Simulation summary

bare Co(0001), surface Co atom (bonded to 9 Co, and to Cl of the adsorbate; 0.1 Å above the adsorbate-free surface's top heavy atom; one of 4 alike) beside intact adsorbed TaCl5, coverage 1.19 per nm² by r2SCAN ΔSCF on r2SCAN+rVV10 geometries (remark: its lab check passed, but had no case like this; about the mean of a spin-split line) -> Co 2p3/2 BE shift from the substrate signal -0.18 eV, initial-state Co 2p3/2 chemical shift referenced to the substrate signal -0.16 eV, final-state contribution to the Co 2p3/2 core-level shift relative to the substrate peak -0.02 eV